DFT results

| Crystal | Symmetry | System | Method | Result |
|---|---|---|---|---|
| ScInSiGeO7 | P1 | - | DFT (PBEsol) | formation energy from the elements -2.46 eV per atom |
| CuAu-type NiPt(110) slab | - | slab thickness = 11.5 Å | DFT (PBE) | near-Fermi-level density of states (DOS, window half-width ≈ 0.2 eV) 1.495 states/eV per atom; near-EF spin polarization -57.07 %; largest local magnetic moment (spin contribution) 0.847 μB |